[hybrid DFT (HSE06)] KAgHN (space group R3m): calculated band-gap energy = 0.0 eV
[DFT-PBEsol] Al3In2As4Sb (space group R3m, #160): elastic modulus C33 = 117.1 GPa, elastic modulus C44 = 26.94 GPa
[DFT-PBE] gallium(III) phosphide (space group C2/m, #12), neutral phosphorus monovacancy, biaxially strained by -1% in the (11-20) plane, supercell of 36 atoms, gallium-rich (remark: doubtful: it includes the strain energy of another functional's geometry): ΔE_f = 1.4 eV
[DFT-PBEsol] ZrCe2O6 (space group P-3m1, #164), (10-10) face, film thickness 6.5 Å: E_surf = 1.3 J/m2